First-principles data

| Formula | Space group | Functional | net spin moment [μB per atom] |
|---|---|---|---|
| Mn₂CoPt₂Fe₃ | Amm2, no. 38 | DFT (PBEsol) | 2.2 |
| LiSmS₂ | P4/mmm, no. 123 | v2-sregTM | 1.2 |